Formula & Functional & Remark & Activation barrier from the adsorbed reactant [eV] \\
\hline
the reaction SiH2Cl* → SiHCl* + H* on Ru(0001) & optB88-vdW//rev-vdW-DF2 & the same calculation in rev-vdW-DF2 missed its lab check & 0.15 \\
surface reaction MoCl$_{2}$_ads → MoCl_ads + Cl_ads on single-crystal Mo(321) & r²SCAN+rVV10//rev-vdW-DF2 & the same calculation in rev-vdW-DF2 missed its lab check & 0.12 \\